Simulation summary

With r2SCAN molecular dynamics, we obtain for a knocked-on nitrogen atom in disilicon dinitride oxide (sinoite structure, axes c < b < a, bonded to 3 Si, 200-atom cell at 0 K, kicked along [-0.82 0.89 1], 38° from pointing at a bonded neighbour, on a line that passes 1.0 Å from the O atom 2.5 Å ahead) a peak kinetic energy of the most energetic secondary recoil for a primary recoil of 11.9 eV of 1.8 eV, a peak kinetic energy of the most energetic secondary recoil for a primary recoil of 14.3 eV of 2.1 eV, a peak kinetic energy of the most energetic secondary recoil for a primary recoil of 17.2 eV of 3.4 eV, a peak kinetic energy of the most energetic secondary recoil for a primary recoil of 18.8 eV of 2.9 eV and a peak kinetic energy of the most energetic secondary recoil for a primary recoil of 20.6 eV of 2.8 eV. Calculations on a recoiling O atom in HfO2 (monoclinic baddeleyite structure, axes a < b < c, β = 99°, bonded to 3 Hf, 192-atom cell at 0 K, kicked along [1 -0.98 0.34], 17° from pointing at a bonded neighbour, on a line that passes 0.6 Å from the Hf atom 2.0 Å ahead) with r2SCAN molecular dynamics (remark: the pseudopotentials are a few % off in the closest collision) yield a peak kinetic energy of the most energetic secondary recoil for a primary recoil of 39.1 eV of 6.9 eV and a peak kinetic energy of the most energetic secondary recoil for a primary recoil of 42.8 eV of 7.6 eV. Calculations on a knocked-on nitrogen atom in boron nitride (hexagonal BN structure, bonded to 3 B, 192-atom cell at 0 K, at r2SCAN+rVV10's lattice, kicked along [0.76 -1 0.24 -0.22], 24° from pointing at a bonded neighbour, on a line that passes 0.6 Å from the B atom 1.3 Å ahead) with r2SCAN molecular dynamics yield a peak kinetic energy of the most energetic secondary recoil for a primary recoil of 35.7 eV of 11.9 eV. Calculations on a knocked-on phosphorus atom in indium phosphide (F4̄3m, no. 216) (bonded to 4 In, 144-atom cell at 0 K, kicked about 3° off [111], 68° from pointing at a bonded neighbour, on a line that passes 2.2 Å from the In atom 4.4 Å ahead) with r2SCAN molecular dynamics yield a peak kinetic energy of the most energetic secondary recoil for a primary recoil of 6.91 eV of 1.9 eV, a peak kinetic energy of the most energetic secondary recoil for a primary recoil of 8.29 eV of 2.1 eV, a peak kinetic energy of the most energetic secondary recoil for a primary recoil of 9.09 eV of 0.5 eV and a peak kinetic energy of the most energetic secondary recoil for a primary recoil of 9.95 eV of 0.5 eV.